First-principles data

1. AlH2(acac)/Mo(110) adsorption system, acac: acetylacetonate: detailed balance with unit sticking on optB88-vdW//rev-vdW-DF2 (remark: the same calculation in rev-vdW-DF2 missed its lab check on binding energies; some starts fell apart, so it may be short-lived) desorption rate constant at 200 °C, log10(k/s⁻¹) -16.7, desorption rate constant at 300 °C, log10(k/s⁻¹) -10.3, desorption rate constant at 400 °C, log10(k/s⁻¹) -5.9
2. CpH adsorbed on Si-terminated Mo3Si(110): detailed balance with unit sticking on optB88-vdW//rev-vdW-DF2 (remark: the same calculation in rev-vdW-DF2 missed its lab check on binding energies) desorption rate constant at 200 °C, log10(k/s⁻¹) 5.7, desorption rate constant at 300 °C, log10(k/s⁻¹) 7.9, desorption rate constant at 400 °C, log10(k/s⁻¹) 9.5
3. NbCl5 adsorbed on the (10-12) facet of NbSi2 with Si as the terminating layer: detailed balance with unit sticking on optB88-vdW//rev-vdW-DF2 (remark: the same calculation in rev-vdW-DF2 missed its lab check on binding energies) desorption rate constant at 200 °C, log10(k/s⁻¹) -6.8, desorption rate constant at 300 °C, log10(k/s⁻¹) -2.4, desorption rate constant at 400 °C, log10(k/s⁻¹) 0.6
4. C2H6 adsorbed on Al-terminated Al3Ta(110): detailed balance with unit sticking on optB88-vdW//rev-vdW-DF2 (remark: the same calculation in rev-vdW-DF2 missed its lab check on binding energies) desorption rate constant at 200 °C, log10(k/s⁻¹) 11.4, desorption rate constant at 300 °C, log10(k/s⁻¹) 11.7, desorption rate constant at 400 °C, log10(k/s⁻¹) 11.9
5. NH3 on Co(0001): detailed balance with unit sticking on RPBE//rev-vdW-DF2 (remark: the same calculation in rev-vdW-DF2 missed its lab check on binding energies) desorption rate constant at 200 °C, log10(k/s⁻¹) 12.1, desorption rate constant at 300 °C, log10(k/s⁻¹) 12.6, desorption rate constant at 400 °C, log10(k/s⁻¹) 12.9
6. EtCpH adsorbed on Al/Ir-terminated IrAl(110), EtCpH: 1-ethylcyclopentadiene: detailed balance with unit sticking on optB88-vdW//rev-vdW-DF2 (remark: the same calculation in rev-vdW-DF2 missed its lab check on binding energies) desorption rate constant at 200 °C, log10(k/s⁻¹) -0.5, desorption rate constant at 300 °C, log10(k/s⁻¹) 2.9, desorption rate constant at 400 °C, log10(k/s⁻¹) 5.3
7. SiHCl3 on the mixed cobalt/silicon-terminated CoSi (100) surface: detailed balance with unit sticking on rev-vdW-DF2 (remark: this method missed its lab check on binding energies; a pose with a barely broken bond is lower; some starts fell apart, so it may be short-lived) desorption rate constant at 200 °C, log10(k/s⁻¹) 4.6, desorption rate constant at 300 °C, log10(k/s⁻¹) 6.6, desorption rate constant at 400 °C, log10(k/s⁻¹) 8.0
8. Co(CH2CHCH2)(CO)3 adsorbed on the (111) facet of CoSi2 with Si as the terminating layer: detailed balance with unit sticking on rev-vdW-DF2 (remark: this method missed its lab check on binding energies; an adsorbed state has a lower form, perhaps behind a barrier) desorption rate constant at 200 °C, log10(k/s⁻¹) 11.9, desorption rate constant at 300 °C, log10(k/s⁻¹) 12.8, desorption rate constant at 400 °C, log10(k/s⁻¹) 13.3